We ran DFT-r2SCAN on the (311) surface of L12 TaCo3 [Pm-3m] (4.3 Å film) and found that its density of states within about 0.2 eV of the Fermi energy is 0.884 states/eV per atom, its spin polarization around the Fermi energy is -50.09 % and its largest local spin magnetic moment μ_spin is 1.641 Bohr magnetons.